Computed values

Calculations on lanthanum copper oxysulfide (LaCuOS) [P4/nmm] with r²SCAN+rVV10 yield a static dielectric constant of 19.
Calculations on GeTeS [I2$_{1}$2$_{1}$2$_{1}$] with r²SCAN+rVV10 yield a static dielectric constant of 11.